formula & system & method & remark & per-solute average segregation energy vs. the ground-state site in bulk Mo, negative if bound [eV] \\
\hline
N in the asymmetric 52.2° Σ75 (3 -4 0)/(2 -11 10) boundary of a bcc Mo bicrystal & lowest-energy decoration found, 5.37 solute atoms per nm² & GGA-PBEsol & not checked against measurements & -1.91 \\